| Crystal | System | Functional | Remark | Result |
|---|---|---|---|---|
| GaSb:Ge (F-43m, [Ge] = 1.1×10²¹ cm⁻³, 6.25% of the Sb sublattice) | ordered doping with neutral centers, lattice parameters constrained to undoped r2SCAN+rVV10 values, excluding spin-orbit coupling | HSE06 on r2SCAN geometries | this method missed its lab check | rise of the absorption edge (undoped host with as many holes in rigid bands) 0.694 eV; optical effective mass (undoped host with as many holes in rigid bands) 0.349 m_e; unscreened plasma energy (undoped host with as many holes in rigid bands) 2.08 eV |
| zinc-doped γ-InSe, R3m, with Zn substituting for 6.25% of the In atoms (1.1×10²¹ /cm³) | layered bulk, q = 0 dopants in a periodic supercell, site adjacent to 3 Se and 1 In on the −z side of its layer, cell fixed at the host r2SCAN+rVV10 lattice, dopant site 3m, spin-orbit coupling not included | LAK on r2SCAN+rVV10 geometries | the same calculation in HSE06 missed its lab check; another form is close in energy, and other methods may prefer it | rise of the absorption edge (undoped host with as many holes in rigid bands) 0.878 eV; optical effective mass (undoped host with as many holes in rigid bands) 0.677 m_e; unscreened plasma energy (undoped host with as many holes in rigid bands) 1.47 eV |
| Zn2SnO4 (P4122) with H on 3.12% of the O sites (1.5×10²¹ cm⁻³) | periodic array of neutral dopants, site beside 3 Zn and 1 Sn, at the undoped r2SCAN lattice, site symmetry 1, no spin-orbit coupling | DFT (r2SCAN) | the same calculation in HSE06 missed its lab check | rise of the absorption edge (undoped host with as many electrons in rigid bands) 1.375 eV; optical effective mass (undoped host with as many electrons in rigid bands) 0.471 m_e; unscreened plasma energy (undoped host with as many electrons in rigid bands) 2.13 eV |
| ZnO (P63mc) with H on 1.39% of the O sites (5.9×10²⁰ cm⁻³) | periodic array of neutral dopants, at the undoped r2SCAN lattice, no spin-orbit coupling | DFT (r2SCAN) | the same calculation in HSE06 missed its lab check | rise of the absorption edge (undoped host with as many electrons in rigid bands) 0.956 eV; optical effective mass (undoped host with as many electrons in rigid bands) 0.395 m_e; unscreened plasma energy (undoped host with as many electrons in rigid bands) 1.43 eV |
| P-doped InGaZnO4 (R3m, 11.1% of Zn sites substituted, 1.4×10²¹ cm⁻³) | periodically doped crystal, Ga and Zn segregated by layer, neutral dopants in a C_s configuration, cell held at the pristine r2SCAN size and shape, no spin-orbit interaction | TASK on r2SCAN geometries | the same calculation in HSE06 missed its lab check; the host is distorted throughout the cell; another form is close in energy, and other methods may prefer it | rise of the absorption edge (undoped host with as many electrons in rigid bands) 1.265 eV; optical effective mass (undoped host with as many electrons in rigid bands) 0.476 m_e; unscreened plasma energy (undoped host with as many electrons in rigid bands) 1.99 eV |
| silicon-doped InSb (F-43m) with a dopant concentration of 4.5×10²⁰ atoms/cm³ (3.12% of the indium replaced) | ordered doping with neutral centers, lattice parameters constrained to undoped r2SCAN+rVV10 values, excluding spin-orbit coupling | HSE06 on r2SCAN geometries | this method missed its lab check; the sampled k-points may miss some valleys | rise of the absorption edge (undoped host with as many electrons in jellium) 1.028 eV; optical effective mass (undoped host with as many electrons in jellium) 0.176 m_e; unscreened plasma energy (undoped host with as many electrons in jellium) 1.88 eV |
| Ge (Fd-3m) with Zn on 1.56% of the Ge sites (6.8×10²⁰ cm⁻³) | periodic array of neutral dopants, at the undoped r2SCAN lattice, no spin-orbit coupling, conduction band edge taken at L | LAK on r2SCAN geometries | the same calculation in HSE06 missed its lab check | rise of the absorption edge (undoped host with as many holes in rigid bands) 0.877 eV; optical effective mass (undoped host with as many holes in rigid bands) 0.327 m_e; unscreened plasma energy (undoped host with as many holes in rigid bands) 2.40 eV |
| ZnSe (F-43m) with Na on 3.12% of the Zn sites (6.9×10²⁰ cm⁻³) | periodic array of neutral dopants, at the undoped r2SCAN lattice, no spin-orbit coupling | TASK on r2SCAN geometries | the same calculation in HSE06 missed its lab check | rise of the absorption edge (undoped host with as many holes in rigid bands) 0.273 eV; optical effective mass (undoped host with as many holes in rigid bands) 0.694 m_e; unscreened plasma energy (undoped host with as many holes in rigid bands) 1.17 eV |
| GaSb:Zn (F-43m, [Zn] = 1.1×10²¹ cm⁻³, 6.25% of the Ga sublattice) | ordered doping with neutral centers, lattice parameters constrained to undoped r2SCAN+rVV10 values, excluding spin-orbit coupling | HSE06 on r2SCAN geometries | this method missed its lab check | rise of the absorption edge 0.682 eV; optical effective mass of the holes 0.348 m_e; unscreened plasma energy 2.09 eV |
| tin-doped GaSb (F-43m) with a dopant concentration of 5.5×10²⁰ atoms/cm³ (3.12% of the gallium replaced) | ordered doping with neutral centers, lattice parameters constrained to undoped r2SCAN+rVV10 values, excluding spin-orbit coupling | LAK on r2SCAN geometries | the same calculation in HSE06 missed its lab check | rise of the absorption edge (undoped host with as many electrons in rigid bands) 0.501 eV; optical effective mass (undoped host with as many electrons in rigid bands) 0.178 m_e; unscreened plasma energy (undoped host with as many electrons in rigid bands) 2.06 eV |
| 2H-MoTe2 (P63/mmc) with a substitutional As_Te density of 2.6×10²⁰ cm⁻³ (1% of the Te sublattice) | bulk layered structure, periodically repeated neutral impurities, r2SCAN+rVV10 lattice of the pure host, spin-orbit coupling not included | TASK on r2SCAN+rVV10 geometries | the same calculation in HSE06 missed its lab check; the sampled k-points may miss some valleys | rise of the absorption edge (undoped host with as many holes in jellium) 0.057 eV; optical effective mass (undoped host with as many holes in jellium) 1.10 m_e; unscreened plasma energy (undoped host with as many holes in jellium) 0.571 eV |
| silicon-doped InSb (F-43m) with a dopant concentration of 4.5×10²⁰ atoms/cm³ (3.12% of the antimony replaced) | ordered doping with neutral centers, lattice parameters constrained to undoped r2SCAN+rVV10 values, excluding spin-orbit coupling | DFT (r2SCAN) | the same calculation in HSE06 missed its lab check | rise of the absorption edge 0.403 eV; optical effective mass of the holes 0.378 m_e; unscreened plasma energy 1.28 eV |